First-principles data

PtGeSeS2 in C2/m
functional: r2SCAN+rVV10
phonon contribution to the Helmholtz free energy (T = 50 K): 39 meV atom⁻¹
phonon contribution to the Helmholtz free energy (T = 100 K): 35 meV atom⁻¹
phonon contribution to the Helmholtz free energy (T = 200 K): 18 meV atom⁻¹
phonon contribution to the Helmholtz free energy (T = 298 K): -9 meV atom⁻¹
phonon contribution to the Helmholtz free energy (T = 600 K): -134 meV atom⁻¹
phonon contribution to the Helmholtz free energy (T = 1000 K): -357 meV atom⁻¹

C8H10K2N2Zn in C2/c
functional: r2SCAN+rVV10
phonon contribution to the Helmholtz free energy (T = 50 K): 176 meV atom⁻¹
phonon contribution to the Helmholtz free energy (T = 100 K): 174 meV atom⁻¹
phonon contribution to the Helmholtz free energy (T = 200 K): 163 meV atom⁻¹
phonon contribution to the Helmholtz free energy (T = 298 K): 146 meV atom⁻¹
phonon contribution to the Helmholtz free energy (T = 600 K): 67 meV atom⁻¹
phonon contribution to the Helmholtz free energy (T = 1000 K): -81 meV atom⁻¹